First-principles data

Crystal & Space group & System & Method & Remark & Result \\
\hline
amorphous InGaZnO4 & - & In atom (bonded to 5 O; to 6 O without the defect; 2.40 Å from the defect) at an O vacancy (charge 0; the missing O was bonded to 2 In and 2 Zn; nearest metals In at 1.7 Å, Zn at 1.8 Å, In at 2.4 Å, Ga at 3.0 Å and Zn at 3.5 Å) & r²SCAN & such values missed their lab check, which had only other elements; a learned potential made the glass; includes a lasting rearrangement of the glass & ¹¹⁵In nuclear quadrupole coupling constant (C_Q) 191 MHz; asymmetry parameter of the nuclear quadrupole interaction 0.55 \\
amorphous In-Ga-Zn oxide (In:Ga:Zn = 5:1:6) & - & In atom (bonded to 6 O; 3.88 Å from the defect) at an O vacancy holding one H (charge +1; as H on metal; the missing O was bonded to 1 In and 3 Zn; nearest metals Zn at 1.8 Å, In at 2.1 Å, Zn at 2.4 Å, Zn at 2.4 Å and In at 3.6 Å) & r²SCAN & not checked against measurements; a learned potential made the glass; without the cell's charged background, about 0.2 eV higher per unit of positive charge; with the core hole its sign may differ & In 1s binding energy shift in the initial-state approximation, relative to the In mean in the pristine film 0.07 eV; defect-induced initial-state shift in the In 1s binding energy of the same atom -0.05 eV \\
H interstitial near the interface of pseudomorphic Al$_{0.25}$Ga$_{0.75}$N with GaN(0001) & - & interface 2: Al$_{0.25}$Ga$_{0.75}$N on the (000$\bar{1}$) N-terminated face of GaN, site 2.5 Å into the GaN, bonded to 1 N at q = +1, to 3 Ga at q = -1 & r²SCAN & one site in one model; one charge is only metastable; the same calculation in HSE06 missed its lab check & (+1/0) charge transition level above the VBM of GaN 3.02 eV \\
bare Mo(110) & - & ordered monolayer of the amine C6H7N (R-NH2 → RNH2*, R = phenyl) & r²SCAN+rVV10 on rev-vdW-DF2 geometries & not checked against measurements; a small difference, which magnifies errors & ΔE per added molecule (3.58 → 4.09 molecules/nm², ΔE < 0 favorable) 0.9 eV; ΔE per added molecule (4.09 → 4.77 molecules/nm², ΔE < 0 favorable) 0.0 eV \\
gaseous Cu(NMe2)2 & - & name: bis(dimethylamido)copper & ωB97M-V//ωB97X-D3(BJ) & spin-contaminated & N 2p component of the MO emptied upon vertical ionization 74 %; H 1s component of the MO emptied upon vertical ionization 15 %; Cu 3d component of the MO emptied upon vertical ionization 9 %; RMS radius of the vertically ionized orbital 1.5 Å \\
N$_{2}$H$_{4}$ on hydroxylated monoclinic ZrO$_{2}$($\bar{1}$11) with 4.5 bridging OH per nm² & - & not dissociated, surface concentration 0.75E14 cm-2 & r²SCAN+rVV10 & - & minimum N-Zr distance between adsorbate N and surface Zr 2.41 Å; shortest hydrogen bond donated by the adsorbate's N-H group, H···O distance 2.04 Å; largest change in N-H bond length on adsorption 0.011 Å; largest adsorption-induced change in N-N bond length 0.008 Å \\
hydroxylated monoclinic HfO2(-111), with 2.3 terminal OH, 2.3 bridging OH and 2.3 H2O per nm² & - & reaction O-H* + SiMe3(NMe2) → O-SiMe3* + HNMe2 (first ligand exchange), A$_{cell}$ = 1.31 nm² & HSE06-D3(BJ)//r²SCAN+rVV10 & r2SCAN+rVV10 missed its lab check on barriers; a higher saddle may lie on the way; a lower path may exist & energy barrier relative to the adsorbed reactants 0.64 eV; energy of the activated complex with the isolated reactants taken as zero -0.29 eV \\
scandium trialuminide (Al$_{3}$Sc) & Pm$\bar{3}$m, cubic & hafnium on the aluminum sublattice at an SISF on (111), R = 1/3[$\bar{1}$$\bar{1}$2] & r²SCAN & - & μ(Hf) at the nearest site to the fault plane 0.38 μ_B \\
OH-terminated amorphous Al$_{2}$O$_{3}$ (7.2 OH nm⁻²) & - & reaction OH* + nPrCOOH → C4H7O2* + H2O (nPrCOOH = butanoic acid), in-plane cell area 1.11 nm² & optB88-vdW//r²SCAN+rVV10 & not checked against measurements; one patch of a glass that a learned potential made; other bonds change too; the slab has a lower form & E(separated products) − E(separated reactants) -0.80 eV; desorption energy of the gaseous by-product 0.34 eV \\
4H-silicon carbide & - & In atom occupying a C lattice site ($\mathrm{In_{C}}$), 4H polytype, hexagonal carbon site, q = +2, 3 unpaired spins & HSE06 & its small supercell probably lowers the symmetry; from a small supercell, whose images affect the defect strongly & minimum principal value of the onsite force-constant tensor Φ$_{ii}$ of the indium atom 17.2 eV/Å²; In self-force constant in the principal direction of intermediate stiffness 17.2 eV/Å²; on-site spring constant k$_{max}$ of indium in the direction of greatest stiffness 17.4 eV/Å² \\
TiN(111) + 1 ML O (next-layer N sites) + 1/3 ML H (on O) & - & reaction O-H* + MoCl5 → O-MoCl4* + HCl at a full inhibitor layer of trimethoxy(propyl)silane (bound by Si(nPr)(OMe)3 + H* → SiC5H13O2* + CH4O; 1.8 per nm²), less one molecule per cell,, A = 1.62 nm², P = 10 Pa & transition-state theory on r²SCAN+rVV10 & not checked against measurements; each molecule is taken to wait as the bound ion; with estimated vibrations & log10 of the backward rate constant (s⁻¹) at 400 °C 12.6; activation energy from the local Arrhenius slope for gaseous product desorption at 400 °C 0.82 eV; log10 of the frequency factor for desorption of the gaseous product in s⁻¹ at 400 °C 14.6; base-10 logarithm of the product desorption rate constant in s⁻¹ at 400 °C 8.5; log10 of the reaction probability at 400 °C 0.0 \\
SiHCl$_{2}$* → SiHCl* + Cl* on Si-terminated HfSi(210) (b < c < a) & - & - & rev-vdW-DF2 & - & breaking Cl-Si bond distance at the TS 2.78 Å; absolute value of the transition-state imaginary frequency, frozen slab 142 cm^-1; transition-state net Bader charge of the adsorbate -0.92 e; change in forward activation energy on including zero-point energy -0.02 eV \\
F on O's site in amorphous In-Ga-Zn oxide (In:Ga:Zn = 1:2:1) & - & at an O site originally bonded to Ga at 1.88 Å, Ga at 1.93 Å, Ga at 1.98 Å, Fermi level at the conduction band minimum, against ½F2 and ½O2 & DD-PBE0 & a learned potential made the glass; not checked against measurements; one site in one model & E$_{form}$, charge state +1 -0.40 eV \\
bare MgO(100) & - & Cl atom (bonded to Si, and to Mg of the surface; one of 4 alike) of intact adsorbed SiCl4, coverage 0.71 per nm² & PBEsol ΔSCF on r²SCAN+rVV10 geometries & its lab check passed, but had no case like this; a bond of the surface opens & Cl 2p3/2 core-level binding energy (CLBE, from the surface's pre-adsorption vacuum level, aligned to one measured peak) 203.89 eV \\
diffusion of H toward the bulk at the Co/Si-terminated CoSi(100) surface & - & the most weakly bound atom of an adsorbed layer of 10.3 H atoms/nm² (8 per cell), with the others left on the surface, from its most stable site on the surface to that up to 2.15 Å deep, no tunneling & BEEF-vdW + harmonic transition-state theory on rescaled rev-vdW-DF2 geometries and vibrations & not checked against measurements; metastable, as a structure with two adatoms bonded lies lower; rough, as the saddle is mainly a motion of other atoms & lg(k/s⁻¹) at 200 °C 2.6; lg(k/s⁻¹) at 300 °C 4.4; lg(k/s⁻¹) at 400 °C 5.6 \\
neutral Ru atom interacting with a second neutral Ru atom in vacuum & - & lowest-lying state found, measured from the free-atom dissociation limit & scalar-relativistic LDA & not checked against measurements & interaction potential at an internuclear distance of 1.3 Å 32.48 eV; interaction potential at an internuclear distance of 1.4 Å 15.60 eV; interaction potential at an internuclear distance of 1.5 Å 5.550 eV; interaction potential at an internuclear distance of 1.6 Å -0.237 eV; interaction potential at an internuclear distance of 1.8 Å -4.921 eV; interaction potential at an internuclear distance of 2 Å -5.521 eV \\